DFT results

| Formula | Case | Theory | Remark | Minimum Cu-Co distance from the solute [angstrom] | Minimum Cu-Si distance from the solute [angstrom] | Minimum Cu-Ta distance from the solute [angstrom] | Bader charge of the Cu solute [e] | Atomic volume of the Cu solute (Voronoi) [Å3] |
|---|---|---|---|---|---|---|---|---|
| Cu substituting for Si at the coincidence interface of B20 CoSi(001) with Ta-terminated WC-type TaN(0001) | ground-state solute site, one solute per 1.54 nm² of interface, lattice-matched at 8:21 surface cells with a 0° twist, TaN strained by -0.5% and -1.5% | r2SCAN | an idealized interface, with no sites tried inside the TaN; r2SCAN probably overstates its magnetism; the host has moments that may be an artifact; the interface was relaxed in a higher electronic state | 2.40 | 2.47 | 2.72 | -0.16 | 13.1 |